{"formula": "dinickel silicide", "sg": "Pnma, orthorhombic", "case": "hydrogen interstitial, energetically preferred site, H with 5 Ni and 1 Si neighbors", "xc": "r2SCAN", "Bader charge of H [e]": -0.24, "Bader volume of H [Å³]": 2.7}
{"formula": "gallium(III) arsenide", "sg": "F-43m, cubic", "case": "H interstitial at the (111) ISF, defect charge of +1", "xc": "r2SCAN (VASP)", "Bader charge of H (on the lowest site in the fault) [e]": -0.3, "shortest H-As distance (on the lowest site in the fault) [Å]": 1.539, "Bader charge of H (far from the fault) [e]": -0.3, "shortest H-As distance (far from the fault) [Å]": 1.537}
{"formula": "oxygen vacancy containing a single hydrogen atom, amorphous InGaZnO4, 3 K/ps cooling", "case": "defect charge 0, H bridging In and Zn at 1.81 and 1.81 Å respectively, H to nearest O 2.63 Å", "xc": "r2SCAN", "remark": "a learned potential made the glass", "Bader charge of H [e]": -0.41}
{"formula": "hydrogen-occupied oxygen vacancy (one H) in a-In-Ga-Zn-O, metal atomic ratio In:Ga:Zn = 2:1:3", "case": "H attached to Zn (1.62 Å) and a second Zn (1.71 Å), 2.58 Å from the closest O, charge state q = 0", "xc": "r2SCAN", "remark": "a learned potential made the glass", "Bader charge of H [e]": -0.42}
{"formula": "an O vacancy holding one H in amorphous In-Ga-Zn oxide (In:Ga:Zn = 3:1:1)", "case": "charge 0, with H bonded to In at 1.72 Å, In at 2.18 Å, and 2.11 Å from the nearest O", "xc": "r2SCAN", "remark": "a learned potential made the glass", "Bader charge of H [e]": -0.41}
{"formula": "Ir", "sg": "Fm-3m", "case": "cleavage through a sheet of interstitial H in the (111) plane, 3.91 H per nm² or 1 per 4 primitive cells of the plane, neutral cell, cut between atomic planes 2.22 Å apart, with H in the crystal before cleaving", "xc": "r2SCAN", "Bader charge of H [e]": -0.01, "shortest H-Ir distance [Å]": 1.965, "expansion normal to the sheet [Å]": 0.09}
{"formula": "an O vacancy holding one H in amorphous In-Zn oxide (In:Zn = 1:2)", "case": "charge 0, with H bonded to Zn at 1.75 Å, Zn at 1.77 Å, and 2.44 Å from the nearest O", "xc": "r2SCAN", "remark": "a learned potential made the glass", "Bader charge of H [e]": -0.45}
{"formula": "an O vacancy holding one H in amorphous In-Ga-Zn oxide (In:Ga:Zn = 1:4:1)", "case": "charge 0, with H bonded to Zn at 1.67 Å, Zn at 2.05 Å, In at 2.15 Å, and 2.60 Å from the nearest O", "xc": "r2SCAN", "remark": "a learned potential made the glass", "Bader charge of H [e]": -0.48}